Computed values

tetragonal Au4Mn(110) (space group I4/m), 4.6 Å slab; PBEsol; surface energy σ: 1.34 J m-2